Calculated properties

orthorhombic ordered Cs0.5Na2.5H2F (Cmmm, orthorhombic) by SevenNet-l3i5 (machine-learned potential) (remark: doubtful: the cell and its end members may not have kept one structure) → mixing enthalpy with respect to I4/mmm Cs3H2F and I4/mmm Na3H2F 126.4 meV/atom